{"compound": "Ag2GaAlSe4", "space_group": "I-4", "method": "PET-OMat-S+D3(BJ) (machine-learned potential)", "G_VRH [GPa]": 12.04, "E_VRH [GPa]": 33.77, "c11 [GPa]": 74.16, "c12 [GPa]": 53.14, "c13 [GPa]": 51.25, "c33 [GPa]": 63.06}
{"compound": "tetragonal ordered CdGe0.5Si0.5P2", "space_group": "I-4", "method": "r2SCAN meta-GGA", "calculated smallest direct gap [eV]": 1.691}
{"compound": "trigonal Al2Ga2P3N", "space_group": "P3m1", "method": "DFT (PBEsol)", "remark": "without LO-TO splitting", "highest-frequency Γ mode without LO–TO splitting [cm-1]": 681}
{"compound": "orthorhombic ordered Hf0.5Ti0.5GeO4", "space_group": "Cmmm", "method": "r2SCAN meta-GGA", "average volume per atom [Å³/atom]": 10.4}
{"compound": "tetragonal ordered Cd0.8Zn0.2Se0.2Te0.8", "space_group": "I-4m2", "method": "SOGGA", "average volume per atom [Å³/atom]": 31.3}
{"compound": "orthorhombic scandium aluminum nitride (ScAl2N3)", "space_group": "Imm2", "method": "PET-OMat-S (machine-learned potential)", "K0 [GPa]": 168}
{"compound": "tetragonal intermetallic LaAgMgGa4", "space_group": "P4/mmm", "method": "r2SCAN meta-GGA", "remark": "doubtful", "frequency of the lowest Γ-point optical mode (negative values denote imaginary frequencies) [cm-1]": 51.74}
{"compound": "orthorhombic ordered Sn0.25Si0.75", "space_group": "Pmn2_1", "method": "GFN1-xTB (tight binding)", "average volume per atom [Å³/atom]": 24.2}